Relaxed structures from a DFT study of interstitial C near the interface of SiO2 on 4H-SiC(11-20)

They can include metastable forms and reference structures, such as a clean host or a free molecule. Learned potentials proposed many of the starting structures, and made any amorphous part.

A periodic cell (C161H8O114Si212, charge -2), relaxed in HSE06:
495
Lattice="10.6618 10.0772 0 -10.6618 10.0772 0 0.455 0.5969 26.1351" pbc="T T T"
C 8.102 12.175 0.546
C -4.208 9.471 0.621
C 6.412 9.498 0.609
Si -7.867 10.216 0.633
C -7.842 12.142 0.6
C -2.591 12.171 0.58
Si 4.578 5.181 0.73
C -6.123 7.043 0.656
C 4.542 7.061 0.665
C -0.608 7.253 0.718
Si -4.315 7.582 0.677
Si 6.339 7.593 0.662
Si 2.709 10.199 0.694
Si -2.501 10.281 0.734
Si 8.11 10.271 0.726
C 2.811 12.106 0.66
Si 4.529 15.21 0.704
C -0.615 17.277 0.748
Si 1.02 2.641 0.779
C 0.932 4.533 0.783
C -4.348 4.57 0.827
Si -0.734 5.399 0.776
C -9.588 9.495 0.761
Si 1 12.701 0.817
Si -4.337 12.782 0.799
Si 6.323 12.779 0.793
C 0.955 14.601 0.808
C -4.318 14.653 0.829
Si -0.718 15.396 0.792
Si 1.123 7.765 0.906
C 1.04 9.548 0.857
Si 1.173 17.725 0.899
Si -1.64 2.73 2.139
Si 0.122 0.161 2.227
C 3.684 4.543 2.249
C -3.388 7.087 2.234
C 7.268 7.094 2.232
Si -6.941 7.69 2.247
Si -1.6 7.778 2.201
C -6.978 9.598 2.196
C 3.683 9.598 2.24
C 9.012 9.644 2.24
Si -5.194 10.202 2.167
Si 5.437 10.204 2.168
Si -6.966 12.736 2.196
Si 3.686 12.712 2.21
Si -1.634 12.781 2.156
Si -1.618 17.831 2.237
C 0.118 2.047 2.269
C -1.633 4.618 2.268
Si -3.417 5.209 2.311
Si 1.907 5.178 2.284
Si 3.71 7.708 2.26
C -1.647 9.656 2.27
Si 0.148 10.239 2.256
C -5.211 12.094 2.283
C 0.12 12.133 2.346
C 5.461 12.094 2.283
C 3.684 14.605 2.263
C -1.631 14.685 2.28
Si 1.917 15.221 2.303
Si -3.406 15.285 2.316
C 1.977 7.039 2.37
C 1.986 17.097 2.386
C -4.304 9.603 3.743
C 6.363 9.605 3.736
Si -7.856 10.233 3.745
C -7.872 12.126 3.748
C -2.535 12.156 3.747
C 8.137 12.157 3.728
Si 1.012 2.678 3.794
C -4.311 4.558 3.824
C 1.017 4.557 3.82
Si -0.753 5.216 3.799
Si 4.578 5.191 3.783
C -6.046 7.086 3.78
C -0.747 7.111 3.783
C 4.614 7.086 3.787
Si -4.276 7.718 3.764
Si 1.036 7.723 3.826
Si 6.378 7.721 3.768
C -9.632 9.601 3.767
C 1.02 9.607 3.835
Si 2.793 10.225 3.773
Si -2.53 10.262 3.774
Si 8.127 10.263 3.763
C 2.793 12.122 3.778
Si -4.311 12.746 3.793
Si 1.011 12.745 3.833
Si 6.351 12.745 3.79
C -4.313 14.638 3.822
C 1.02 14.633 3.841
Si -0.747 15.278 3.81
Si 4.581 15.261 3.783
C -0.744 17.183 3.791
Si 1.038 17.787 3.827
Si 0.136 0.163 5.306
C 0.129 2.053 5.329
Si -1.644 2.689 5.29
C -1.64 4.575 5.334
C 3.687 4.564 5.322
Si -3.415 5.201 5.335
Si 1.913 5.2 5.334
C -3.405 7.096 5.317
C 7.258 7.096 5.317
Si -6.958 7.715 5.305
Si -1.633 7.729 5.309
Si 3.701 7.715 5.311
C -6.973 9.605 5.295
C -1.649 9.619 5.323
C 3.694 9.602 5.318
C 9.018 9.618 5.305
Si -5.197 10.235 5.286
Si 0.134 10.239 5.339
Si 5.465 10.234 5.288
C -5.203 12.128 5.328
C 5.466 12.127 5.329
Si 3.686 12.75 5.304
Si -6.978 12.753 5.292
Si -1.645 12.761 5.302
C 3.691 14.643 5.329
C -1.642 14.651 5.34
Si -3.417 15.277 5.336
Si 1.918 15.274 5.346
Si -1.635 17.804 5.316
C 1.925 7.09 5.357
C 0.125 12.131 5.368
C 1.927 17.171 5.356
C -6.072 7.095 6.845
C 4.59 7.093 6.849
Si -4.298 7.722 6.84
Si 6.362 7.721 6.842
C -4.311 9.61 6.839
C 6.357 9.61 6.838
Si -7.862 10.239 6.832
Si -2.535 10.245 6.846
Si 2.8 10.238 6.847
Si 8.13 10.245 6.838
C -7.868 12.133 6.836
C -2.539 12.139 6.85
C 8.129 12.139 6.84
Si 1.018 2.682 6.859
C -4.305 4.57 6.871
C 1.025 4.569 6.873
Si -0.749 5.207 6.856
Si 4.58 5.2 6.851
C -0.744 7.101 6.856
Si 1.033 7.723 6.87
C -9.639 9.612 6.852
C 1.023 9.611 6.882
C 2.797 12.134 6.851
Si -4.314 12.758 6.856
Si 1.019 12.759 6.879
Si 6.351 12.758 6.855
C -4.308 14.647 6.871
C 1.027 14.649 6.884
Si -0.748 15.282 6.861
Si 4.583 15.277 6.854
C -0.743 17.179 6.857
Si 1.033 17.8 6.868
C 0.127 2.062 8.405
Si -1.647 2.688 8.38
C -1.638 4.575 8.392
C 3.691 4.57 8.391
Si -3.412 5.206 8.393
Si 1.918 5.204 8.399
C -3.407 7.101 8.382
C 1.924 7.098 8.405
C 7.255 7.1 8.383
Si -6.963 7.722 8.372
Si -1.633 7.727 8.383
Si 3.699 7.721 8.375
C -6.976 9.61 8.376
C -1.647 9.616 8.388
C 3.689 9.609 8.387
C 9.017 9.616 8.381
Si -5.201 10.242 8.373
Si 0.131 10.246 8.401
Si 5.463 10.242 8.375
C -5.205 12.137 8.397
C 0.126 12.14 8.422
C 5.461 12.137 8.398
Si -6.981 12.759 8.371
Si -1.649 12.764 8.385
Si 3.683 12.759 8.378
C 3.694 14.649 8.396
C -1.638 14.653 8.395
Si -3.413 15.283 8.393
Si 1.92 15.283 8.405
C 1.924 17.179 8.403
Si -1.633 17.804 8.384
Si 0.13 20.324 8.384
Si 1.013 2.689 9.943
C -4.299 4.575 9.934
C 1.031 4.575 9.942
Si -0.743 5.208 9.916
Si 4.587 5.203 9.921
C -6.066 7.097 9.899
C -0.735 7.103 9.919
C 4.596 7.096 9.901
Si -4.292 7.727 9.909
Si 1.036 7.729 9.93
Si 6.37 7.726 9.911
C -9.647 9.621 9.928
C -4.315 9.617 9.916
C 1.016 9.62 9.941
C 6.349 9.616 9.918
Si -7.87 10.242 9.909
Si -2.539 10.247 9.915
Si 2.793 10.241 9.918
Si 8.124 10.247 9.912
C -7.876 12.134 9.901
C -2.544 12.142 9.923
C 2.788 12.134 9.909
C 8.121 12.142 9.922
Si -4.318 12.764 9.933
Si 6.345 12.763 9.934
C -4.3 14.652 9.934
C 1.032 14.655 9.947
Si -0.742 15.286 9.918
Si 4.588 15.28 9.923
C -0.735 17.181 9.92
Si 1.036 17.807 9.928
Si 1.015 12.766 9.954
C -3.378 7.106 11.438
C 7.284 7.106 11.442
Si -6.954 7.715 11.423
Si 3.708 7.714 11.424
C -6.982 9.605 11.448
C 9.008 9.624 11.449
Si -5.219 10.254 11.445
Si 5.444 10.253 11.448
Si -6.994 12.759 11.426
Si 3.669 12.759 11.432
C 0.111 2.082 11.505
Si -1.659 2.692 11.456
C -1.626 4.58 11.451
C 3.698 4.563 11.457
Si -3.402 5.209 11.459
Si 1.932 5.211 11.47
C 1.934 7.105 11.46
Si -1.608 7.737 11.451
C -1.653 9.623 11.45
C 3.68 9.604 11.456
Si 0.121 10.26 11.472
C -5.22 12.146 11.477
C 5.445 12.145 11.478
C 0.11 12.16 11.514
Si -1.66 12.77 11.452
C 3.699 14.641 11.461
C -1.626 14.659 11.451
Si -3.403 15.287 11.459
Si 1.933 15.289 11.475
C 1.934 17.183 11.458
Si -1.608 17.815 11.453
Si 0.121 20.337 11.464
C -6.007 7.04 12.895
C 4.652 7.039 12.895
Si -4.274 7.744 12.945
Si 6.385 7.743 12.95
C -7.928 12.116 12.905
C 2.734 12.116 12.911
Si 1.017 2.728 13.05
C -4.281 4.574 13.014
C 1.083 4.625 13.043
Si -0.71 5.235 12.96
Si 4.599 5.163 12.997
C -0.704 7.116 12.994
Si 1.077 7.747 13.006
C -4.356 9.635 12.977
C 1 9.623 13.005
C 6.305 9.634 12.981
Si -7.894 10.237 12.976
Si -2.578 10.231 12.976
Si 2.765 10.236 12.985
Si 8.083 10.23 12.977
C -2.582 12.128 12.977
C 8.084 12.127 12.99
Si -4.334 12.769 13.028
Si 6.33 12.768 13.029
C -4.283 14.652 13.012
C 1.084 14.705 13.047
Si 4.6 15.24 13
Si -0.709 15.314 12.96
C -0.703 17.196 12.997
Si 1.078 17.826 13.005
C 1.001 19.702 12.998
Si 1.016 12.806 13.057
Si -1.683 2.738 14.433
Si -6.795 7.692 14.391
Si 3.857 7.69 14.388
Si -7.093 12.68 14.424
Si 3.569 12.681 14.429
Si -1.687 12.817 14.413
C -1.625 4.617 14.468
Si -3.375 5.309 14.487
C -3.397 7.169 14.492
C 2.077 7.215 14.529
C 7.26 7.17 14.502
Si -1.638 7.707 14.514
C -6.943 9.534 14.471
C 3.712 9.531 14.481
C -1.674 9.563 14.456
C 8.988 9.562 14.456
Si 0.034 10.223 14.499
Si 10.695 10.227 14.49
C -1.625 14.696 14.462
Si -3.376 15.386 14.487
C 2.082 17.296 14.528
Si -1.64 17.782 14.52
C 0.062 2.047 14.575
C 3.725 4.505 14.58
Si 1.995 5.335 14.587
Si -5.215 10.232 14.562
Si 5.442 10.23 14.565
C -5.306 12.129 14.556
C 0.055 12.121 14.577
C 5.356 12.128 14.556
C 3.726 14.583 14.584
Si 1.994 15.414 14.594
H -2.165 9.938 15.361
H 8.498 9.941 15.36
H -7.784 12.169 15.623
H 2.88 12.172 15.631
O -5.893 7.287 15.728
O 4.755 7.277 15.722
O -4.228 5.018 15.848
O 0.963 5.069 15.812
O -0.959 6.929 15.836
O -7.602 9.501 15.776
O -4.457 9.484 15.814
O 0.562 9.475 15.849
O 3.058 9.486 15.789
O 6.197 9.481 15.818
O 5.482 12.778 15.85
O -4.229 15.09 15.847
O 0.96 15.147 15.819
O -0.965 17 15.842
O 0.562 19.562 15.841
Si -0.642 5.323 15.898
O -2.228 12.427 15.921
O -5.194 12.776 15.854
Si -0.647 15.391 15.902
Si 1.788 18.511 15.944
O 0.348 2.446 15.958
Si -4.356 7.841 15.965
Si 6.285 7.837 15.971
Si 1.783 8.418 15.961
O 8.471 12.423 15.959
O 0.316 12.521 15.963
Si -5.673 14.366 15.982
Si 4.993 14.364 15.983
Si -0.953 2.817 16.926
Si -1.004 12.88 16.912
O -1.05 4.434 17.2
O -1.071 14.497 17.196
O 1.665 17.747 17.343
O 4.365 4.623 17.417
O -3.691 7.53 17.413
O 6.89 7.527 17.443
O 1.651 7.634 17.352
O 4.37 14.688 17.419
O -0.916 2.085 18.326
O -1.055 12.099 18.278
Si -3.489 8.161 18.912
Si 7.094 8.155 18.94
Si 1.694 17.96 18.941
Si 1.707 7.805 18.96
O -2.069 8.941 18.999
O 8.546 8.887 18.998
Si -6.142 14.374 18.986
Si 4.559 14.368 18.987
O -4.82 9.062 19.111
O -7.397 8.135 19.237
O 3.276 8.071 19.227
O 5.796 9.1 19.173
O 4.247 12.827 19.257
O -6.825 12.966 19.271
O 0.568 19.071 19.311
O 0.591 8.899 19.369
O -4.585 14.312 19.366
O 6.095 14.573 19.416
O -6.87 10.514 19.621
O 3.601 10.454 19.705
O 1.398 6.465 19.824
O 3.605 15.323 19.842
O 1.356 16.647 19.809
Si -1.356 2.163 19.879
O 3.772 5.388 19.882
Si -6.247 9.074 19.858
Si 4.346 9.067 19.9
Si -1.332 12.223 19.866
Si -0.841 9.251 20.043
O 7.764 12.648 20.015
Si -0.879 19.327 20.002
O -3.455 7.118 20.128
O 7.12 7.087 20.14
O 1.831 12.418 20.076
Si 3.346 11.926 20.237
O -2.883 12.521 20.154
O 1.656 1.925 20.282
Si -7.403 11.854 20.256
O -0.906 10.8 20.448
O 9.591 10.778 20.45
O -0.482 13.402 20.531
Si 6.886 13.847 20.633
O -0.498 3.225 20.733
Si -3.798 13.736 20.662
Si 2.473 5.713 20.787
Si 2.401 15.856 20.774
Si 0.973 13.212 21.218
Si 0.98 2.973 21.315
O 1.782 4.372 21.346
O -2.888 4.917 21.317
O -2.983 14.951 21.317
O -0.989 8.468 21.43
O -6.038 8.698 21.409
O 4.564 8.653 21.439
O -0.929 18.531 21.394
O 1.604 14.672 21.466
Si -3.489 6.387 21.571
Si -3.531 16.437 21.588
O -6.992 11.925 21.808
O 3.756 11.995 21.788
O -4.829 13.235 21.771
O 5.904 13.326 21.771
O 3.023 16.779 21.948
O 3.001 6.603 22.031
O -5.022 6.383 22.109
O 5.63 6.381 22.193
Si -6.246 7.408 22.365
Si 4.373 7.385 22.421
O 0.978 12.361 22.53
O -2.595 7.029 22.733
Si -5.693 12.254 22.694
Si 5.044 12.32 22.683
O -2.552 17.091 22.691
O 0.998 2.323 22.8
Si -1.674 18.435 22.821
Si -1.706 8.368 22.879
O -4.908 10.903 23.029
O 5.918 11.002 22.97
O 7.992 9.575 23.148
O -2.729 9.586 23.159
O 1.911 9.971 23.483
O -6.269 7.889 23.901
O 4.391 7.889 23.944
Si 7.186 10.736 23.933
Si -3.594 10.682 23.954
O -2.845 12.09 24.014
O 8.088 12.086 23.962
O -0.626 13.354 24.029
O -0.534 18.35 23.972
O -0.628 3.759 24.078
O -0.637 8.231 24.05
O -6.134 12.98 24.052
O 4.666 12.986 24.086
Si 0.852 3.135 24.189
C 1.068 10.437 24.211
Si 0.831 12.502 24.196
O 2.223 4.011 24.363
O 2.191 13.564 24.378
O -3.075 4.537 24.459
O -2.997 14.591 24.456
Si -2.022 3.291 24.781
Si -2.023 13.256 24.782
Si 3.637 3.657 25.146
Si 3.606 13.582 25.153
Si -0.098 9.237 25.263
Si -6.705 8.334 25.385
Si 3.928 8.374 25.407
O -4.229 10.342 25.421
O 6.489 10.448 25.389
Si -0.361 19.035 25.421
Si -2.899 5.766 25.529
O -3.246 7.371 25.479
O 7.485 7.361 25.497
O -6.816 9.97 25.49
O 9.154 10.093 25.548
Si -2.842 15.811 25.528
O 4.318 5.078 25.553
O 3.901 9.993 25.585
O -1.351 10.255 25.552
O 4.218 15.077 25.566
O 0.964 20.012 25.552
O 0.766 2.442 25.652
O -1.297 5.611 25.712
O 2.424 7.816 25.713
O -1.227 15.661 25.673
O 2.469 17.807 25.713
H -4.671 12.943 25.779
H 6.022 12.917 25.768
O 0.569 12.533 25.878
H 1.92 5.534 26.055
H 1.932 15.553 26.051
